BeZnO2 (space group P3m1) / PBE / average volume per atom: 9.6 Å3/atom